Computed values

| compound | symmetry | theory | bulk modulus B_0 [GPa] |
|---|---|---|---|
| tetragonal AgZnSbO4 | I-4, #82 | SevenNet-0 (machine-learned potential) | 42 |